With r2SCAN meta-GGA, we obtain for O vacancy in amorphous In–Ga–Zn–O with a cation ratio In:Ga:Zn of 2:3:1 (average for O sites with 2 In, 1 Ga and 1 Zn nearest neighbors) (remark: a learned potential made the glass; not checked against measurements) an energy relative to the average O site (charge +2) of -0.21 eV. Calculations on H at an interstitial site in low-density amorphous InGaZnO4, ρ = 5.53 g cm⁻³ (O-In1Ga2 sites, averaged) with r2SCAN meta-GGA (remark: a learned potential made the glass; not checked against measurements) yield an energy relative to the average O site (charge +1) of 0.18 eV. Calculations on V_O defect in amorphous In-Zn oxide, In/Zn = 1/3 (O-In1Zn2 sites, averaged) with r2SCAN meta-GGA (remark: a learned potential made the glass; not checked against measurements) yield an energy relative to the average O site (charge +2) of -0.09 eV. Calculations on an O vacancy in amorphous In-Ga-Zn oxide (In:Ga:Zn = 1:1:2) (mean over O sites bonded to 1 In + 1 Ga + 2 Zn) with r2SCAN meta-GGA (remark: a learned potential made the glass; not checked against measurements) yield an energy relative to the average O site (charge +2) of -0.02 eV. With r2SCAN meta-GGA, we obtain for H at an interstitial site in amorphous In-Ga-Zn oxide (In:Ga:Zn = 3:1:1 at. ratio) (average for O sites with 1 In, 1 Ga and 2 Zn nearest neighbors) (remark: a learned potential made the glass; not checked against measurements) an energy relative to the average O site (charge +1) of 0.11 eV. Calculations on V_O defect in amorphous In-Zn oxide, In/Zn = 1/2 (averaged over O sites with O–Zn coordination number 4) with r2SCAN meta-GGA (remark: a learned potential made the glass; not checked against measurements) yield an energy relative to the average O site (charge +2) of 0.20 eV. With r2SCAN meta-GGA, we obtain for H at an interstitial site in amorphous In-Ga-Zn oxide (In:Ga:Zn = 2:1:1 at. ratio) (O-In2Ga2 sites, averaged) (remark: a learned potential made the glass; not checked against measurements) an energy relative to the average O site (charge +1) of 0.32 eV. With r2SCAN meta-GGA, we obtain for interstitial H in amorphous In-Ga-Zn oxide (In:Ga:Zn = 1:1:4) (mean over O sites bonded to 1 Ga + 2 Zn) (remark: a learned potential made the glass; not checked against measurements) an energy relative to the average O site (charge +1) of -0.19 eV. Calculations on H at an interstitial site in amorphous In-Ga-Zn oxide (In:Ga:Zn = 4:1:1 at. ratio) (O-In3Zn1 sites, averaged) with r2SCAN meta-GGA (remark: a learned potential made the glass; not checked against measurements) yield an energy relative to the average O site (charge +1) of 0.08 eV.